DFT results

crystal; space group; case; theory; remark; nonradiative electron capture barrier in the Marcus approximation, charge state 0 before capture [eV]
HfZrO4; Pc; Mg on Hf's site next to interstitial H, net spin 1 μB at charge 0 and 0 μB at charge -1, in a metastable form at charge -1; DD-r2SCAN; "one charge is never the lowest (negative U); from an extrapolated curve; such barriers missed their lab check, and real ones can be far lower"; 2.13